Simulation summary

HfF$_4$(100) with an extra HfF$_4$ formula unit, added Hf atom (originally bonded to 6 F) carrying 2 NH3, surface unit cell of 1.52 nm² | r²SCAN+rVV10 | net Bader charge on the Hf atom: 2.85 e | total net charge on the ligands (Bader): 0.27 e | outward shift of the Hf atom: 0.01 angstrom | d$_{min}$(Hf–surface): 2.00 angstrom | remaining back-bond count of the Hf atom to the surface: 4
surface reaction CH$_2$NH_ads → CH$_2$N_ads + H_ads on NiSi(111), Ni/Si termination | r²SCAN+rVV10//rev-vdW-DF2 (remark: the same calculation in rev-vdW-DF2 missed its lab check) | intrinsic activation energy of the surface step, from the adsorbed reactant: 1.61 eV | transition-state energy relative to the gas-phase reactant: -1.16 eV
bare C54-TiSi2(001), surface Ti atom (bonded to 8 Si, and to Cl of the adsorbate; 0.1 Å above the adsorbate-free surface's top heavy atom) beside intact adsorbed HfCl4, coverage 0.64 per nm² | RPBE ΔSCF on r²SCAN+rVV10 geometries (remark: its lab check passed, but had no case like this; the thin slab distorts; the surface is metastable, as it has a lower form; partly dissociated, with a bond stretched by over 18%) | Ti 2p3/2 relative binding energy (substrate line set to zero): 0.70 eV
Pb-substituted Ge (Fd-3m, dopant site fraction 3.12%, dopant density 1.4×10²¹ cm⁻³), regularly spaced neutral dopants, constrained to the pristine r2SCAN cell | DFT (r2SCAN) (remark: not checked against measurements) | calculated bandgap shift caused solely by the dopants' lattice strain: -0.070 eV
amorphous phase of In-Ga-Zn-O with 1:1:4 cation stoichiometry, O atom (neighbours Zn at 1.88 Å (which has 3 O), Zn at 2.11 Å (4 O), In at 2.15 Å (6 O), In at 2.21 Å (6 O); 2.75 Å from the defect) at an O vacancy holding one H (charge +1; as H on metal; the missing O was bonded to 1 Ga and 2 Zn; nearest metals Zn at 1.9 Å, Ga at 1.9 Å, Zn at 2.3 Å, Zn at 3.5 Å and In at 3.6 Å) | HSE06 ΔSCF on r²SCAN geometries (remark: not checked against measurements; a learned potential made the glass; without the cell's charged background, about 0.2 eV higher per unit of positive charge) | O 1s core-level shift (CLS) from the mean O binding energy in the pristine film: 0.45 eV
antipolar orthorhombic (Pbca) HfO2 with Ca on 3.12% of the cation sites and compensating vacancies on 1.56% of the O sites, clamped to the polar phase's (111) plane at 0% biaxial strain, in its own lowest orientation, one quasi-random Hf31CaO63 cell | r²SCAN+rVV10 | average Bader charge of Ca: 1.58 e | average Bader charge of Hf: 2.73 e | average Bader charge of O: -1.37 e
HCl* on Al-terminated RuAl(100) | RPBE//rev-vdW-DF2 (remark: the same calculation in rev-vdW-DF2 missed its lab check on binding energies) | harmonic-oscillator adsorption free energy at 10 Pa, 200 °C: 0.91 eV | harmonic-oscillator adsorption free energy at 10 Pa, 300 °C: 1.11 eV | harmonic-oscillator adsorption free energy at 10 Pa, 400 °C: 1.31 eV
a-HfO$_2$ with 6.7 F/nm², ligand transfer F* + Ga(NMe2)3 → NMe2* + GaF(NMe2)2, which hands NMe2 to a top Hf atom (originally bonded to 5 F and 1 O), surface unit cell of 1.19 nm² | transition-state theory on rev-vdW-DF2//r²SCAN+rVV10 (remark: r2SCAN+rVV10 missed its lab check on barriers; a higher saddle may lie on the way; a lower path may exist; one patch of a glass that a learned potential made; the products lie above the transition state; the surface is metastable, as it has a lower form) | log10 of the rate constant (s⁻¹) from the adsorbed state at 150 °C: -7.2 | log10 of the rate constant (s⁻¹) from the adsorbed state at 250 °C: -3.3 | log10 of the rate constant (s⁻¹) from the adsorbed state at 350 °C: -0.6
single gas-phase pair of neutral V and Br atoms, lowest-energy state found, separate α and β spatial orbitals | scalar-relativistic r²SCAN (remark: spin-contaminated, so the true ground state's may differ) | twice the total spin projection (2S_z) at 1.3 Å: 0.00 | twice the total spin projection (2S_z) at 1.4 Å: 0.00 | twice the total spin projection (2S_z) at 1.5 Å: 0.00
amorphous In-Ga-Zn oxide (In:Ga:Zn = 3:1:1), O atom (neighbours Zn at 2.10 Å (which has 4 O), In at 2.11 Å (6 O), In at 2.11 Å (5 O); 2.42 Å from the defect) at interstitial H (charge 0; as H on metal; nearest metals Zn at 1.7 Å, Zn at 2.0 Å, In at 2.9 Å, In at 3.0 Å and In at 3.2 Å) | LAK on r²SCAN geometries (remark: a learned potential made the glass; the structure isn't a minimum in HSE06; this form is never the stable one in HSE06) | A$_{iso}$(¹⁷O): -42.6 MHz | ¹⁷O hyperfine principal value (smallest in magnitude): -18.4 MHz | intermediate-magnitude principal value of the ¹⁷O hyperfine tensor: -18.8 MHz | largest-magnitude ¹⁷O A-tensor principal component: -90.7 MHz
one Li atom on free-standing monolayer 1H-WS2 with two S vacancies, one in each face and as close as they can be | rev-vdW-DF2 on r²SCAN+rVV10 geometries (remark: the same calculation in r2SCAN+rVV10 missed its lab check) | E$_{ads}$ at the most favorable site, referenced to the isolated atom, positive for binding: 2.21 eV | energy at the most stable site relative to an adatom on the pristine sheet: -0.92 eV
the aqueous cleavage of the Si-Si bond of Si(OH)3-SiH2OH (a cluster model of silicon) by water, 3 further explicit waters, in pure water, associative path | PBE0-D3(BJ)/SMD//B3LYP-D4 (remark: this method missed its lab check) | maximum Gibbs energy rise from the reactants or any minimum to a later transition state at 25 °C: 106.8 kJ/mol | log10(k$_{Eyring}$/s⁻¹) per bond at 25 °C in pure water: -5.9
hydroxylated wurtzite ZnO(0001), with 5.6 bridging OH per nm², Si atom (in C3H9Si; bonded to 3 C, and to O of the surface) of the adsorbed product of the step O-H* + SiMe3(NMe2) → O-SiMe3* + HNMe2, coverage 0.92 per nm² | r²SCAN ΔSCF on r²SCAN+rVV10 geometries (remark: its lab check passed, but had no case like this; the slab has an unscreened polarization field; the slab's own field lowers the top's lines by roughly 0.2 eV against the substrate's; the product may have lower forms) | Si 2p3/2 core-level binding energy (CLBE, from the surface's pre-adsorption vacuum level, aligned to one measured peak): 104.18 eV
B82-Zr2Al (space group P63/mmc), r2SCAN structure | r²SCAN + SOC + Boltzmann transport with a constant mean free path (remark: the same calculation in r2SCAN missed its lab check; a component's sign depends on the scattering that is assumed) | ordinary R$_H$ (B ∥ a, B → 0, 295 K): -0.157 ×10⁻¹⁰ m³/C | R$_H$ (ordinary, B → 0, B ∥ c, T = 295 K, negative if electron-like): 3.62 ×10⁻¹⁰ m³/C | direction-averaged ordinary low-field Hall coefficient R$_H$ at 295 K (negative for electrons): 1.10 ×10⁻¹⁰ m³/C
reaction MoCl$_4$(g) + 4 SiH$_3$CH$_3$(g) → MoSi$_2$(s) + 2 SiCl$_2$(g) + 6 H$_2$(g) + 4 CH$_3$(g) | r²SCAN+rVV10//rev-vdW-DF2 (remark: this method missed its lab check, putting depositions too far uphill) | electronic energy of reaction: 7.51 eV | reaction free energy at 200 °C with each gas at 1 bar: 2.66 eV | reaction free energy at 300 °C with each gas at 1 bar: 1.80 eV | reaction free energy at 400 °C with each gas at 1 bar: 0.93 eV
an O vacancy with added N near the interface of amorphous SiO2 on amorphous InGaZnO4, 1.2 Å into the amorphous InGaZnO4 from interface 2 | hybrid DFT (HSE06) (remark: one site in one model; shallow levels aren't counted; includes a wider rearrangement of the stack; a charge that is stable in HSE06 wasn't tried in r2SCAN) | q(E$_F$ = E$_{VBM}$), a-InGaZnO$_4$: 2 e | stable charge q with the Fermi energy at the amorphous InGaZnO$_4$ conduction-band edge: -1 e
HF-mediated Si–N bond breaking with H$_3$O⁺ participation in the Si(OH)$_2$F-NHSiH$_3$ cluster model of SiN_x in aqueous media, explicit solvation by 3 extra waters, 1 molar etchant in preassociated form, associative channel | LC-ωPBE-D3(BJ)/SMD//B3LYP-D4 (remark: this method missed its lab check; the change with temperature is unreliable; ωB97M-V's Si-N barriers are far below those from measured etch rates) | log10 of the per-bond transition state theory rate in s⁻¹ at 80 °C with 1 M preformed etchant complex: 5.2
amorphous gallium zinc oxide with an atomic Ga:Zn ratio of 1:5, Zn atom (bonded to 4 O at 1.89 to 2.10 Å) (the lower in coupling of 2 such), pristine structure from quench run 2 | LAK on r²SCAN geometries (remark: such values missed their lab check; a learned potential made the glass) | C_Q (e²qQ/h) of ⁶⁷Zn: -20.4 MHz
SrNi$_2$Ge (space group P6$_3$/mmc, hexagonal), r²SCAN geometry | r²SCAN + Boltzmann transport with a constant relaxation time (remark: this method missed its lab check on Hall coefficients for a constant mean free path; so anisotropic that a polycrystal's value can lie far from the mean) | ordinary R$_H$ (B ∥ a, B → 0, 295 K): -0.609 ×10⁻¹⁰ m³/C | R$_H$ (ordinary, B → 0, B ∥ c, T = 295 K, negative if electron-like): 0.947 ×10⁻¹⁰ m³/C | direction-averaged ordinary low-field Hall coefficient R$_H$ at 295 K (negative for electrons): -0.090 ×10⁻¹⁰ m³/C
gas-phase reaction Sn(NEt2)4 + H2O → Sn(NEt2)3(OH) + HNEt2 | ωB97M(2)//PBE0-D3(BJ) (remark: not checked against measurements; the barrier from the reactants' complex may be much higher) | apparent enthalpy barrier of the single step at 298 K, relative to infinitely separated reactants: 5.1 kJ/mol
NH$_2$-covered α-cristobalite SiO$_2$(101) (4.9 groups per 100 Å²), reaction N-H* + AlMe2(OiPr) → N-AlMe(OiPr)* + CH4 (first ligand exchange), surface cell area 1.63 nm² | transition-state theory on ωB97M-V//r²SCAN+rVV10 (remark: r2SCAN+rVV10 missed its lab check on barriers; the surface is metastable, as it has a lower form) | log10 of the rate constant in s⁻¹ from the adsorbed state at 100 °C: -6.5 | log10 of the rate constant in s⁻¹ from the adsorbed state at 200 °C: -2.6 | log10 of the rate constant in s⁻¹ from the adsorbed state at 300 °C: -0.1 | log10 of the rate constant in s⁻¹ from the adsorbed state at 400 °C: 1.7
the gas-phase dissociation Ir(CO)(PH3) → Ir(CO) + PH3 | PBE0-D3(BJ)//ωB97X-D3(BJ) (remark: not checked against measurements) | BDE(0 K): 1.86 eV
adlayer of NiCp on Ni(111), 1.32 nm² surface supercell | rev-vdW-DF2 (remark: lies above a mixture of thinner and denser layers in rev-vdW-DF2) | Φ(θ = 2.3 nm⁻²): 3.96 eV | mean Bader partial charge summed over each adsorbate, at 2.3 adsorbates per square nanometer: -0.13 e
near-interface V_O, a-Al$_2$O$_3$ on bixbyite In$_2$O$_3$(001), 2.5 Å into the bixbyite In2O3 from interface 2, total charge 0, reaction: the O vacancy + H2 → 2 H on its cations | hybrid DFT (HSE06) (remark: one path at one site in one model; not checked against measurements) | E$_a$,fwd: 0.34 eV | backward barrier: 1.37 eV | ΔE$_{rxn}$: -1.04 eV